DFT results

HSE06 + Boltzmann transport with a constant relaxation time predicts that Chevrel-phase YMo6S8 [R-3] (r2SCAN structure) (remark: the same calculation in r2SCAN missed its lab check on Hall coefficients for a constant mean free path; so anisotropic that a polycrystal's value can lie far from the mean) has an ordinary Hall coefficient R_0 at 295 K in a weak field parallel to a (negative for electron-like carriers) of 14.4 ×10⁻¹⁰ m³/C, a low-field ordinary Hall coeff. (295 K, B ∥ c, n-type negative) of 53.2 ×10⁻¹⁰ m³/C and an ordinary Hall coefficient R_0 in the weak-field limit at 295 K, averaged over directions (negative for electron-like carriers) of 27.4 ×10⁻¹⁰ m³/C. harmonic transition-state theory on optB88-vdW//rev-vdW-DF2 predicts that CH₂C(CH)CH₂(a) → CH₂C(C)CH₂(a) + H(a) on the Ru(101̄1) facet (remark: the same calculation in rev-vdW-DF2 missed its lab check on barriers) has a log10(k_1/s⁻¹), forward step, T = 200 °C of 10.5, a log10(k_1/s⁻¹), forward step, T = 300 °C of 11.0, a log10(k_1/s⁻¹), forward step, T = 400 °C of 11.3 and a log10 of the reverse rate constant in s⁻¹ at 300 °C, per site at unit coverages of 6.1. transition-state theory on optB88-vdW//r²SCAN+rVV10 (no better than guessing on published processes) gives the initial uptake of tetrakis(dimethylamido)hafnium after the inhibitor butanethiol (100 Pa; a layer with a one-molecule gap in each cell wherever it stays) on clean (001) surface of C54-phase TiSi₂ compared with an amorphous HfO₂ surface bearing 6.7 OH/nm² (precursor partial pressure 10 Pa) (remark: r2SCAN+rVV10 missed its lab check on sticking probabilities; first steps on ideal surfaces, not a film's selectivity; one patch of a glass that a learned potential made; the slab has a lower form; this approach missed its lab check on selectivity; uptake on HfO2 is rough; uptake on TiSi2(001) is rough) a log₁₀ of the uptake selectivity ratio, TiSi₂(001) over HfO₂, at 150 °C of -26.0, a log₁₀ of the uptake selectivity ratio, TiSi₂(001) over HfO₂, at 250 °C of -23.1 and a log₁₀ of the uptake selectivity ratio, TiSi₂(001) over HfO₂, at 350 °C of -20.7. CCSD(T)//ωB97X-D3(BJ) predicts that the gas-phase ion-pair formation e⁻ + Ta(NtBu) → Ta⁻ + NtBu⁺ (rearranged) + e⁻ (remark: not checked against measurements; an atom's spin-orbit lowering may be too small) has a thermodynamic threshold (T = 0 K) of 12.08 eV.